Calculated properties

Within DFT (PBEsol), ReO3-type UO3 is found to have an energy relative to the P212121 phase of -36.99 meV atom⁻¹.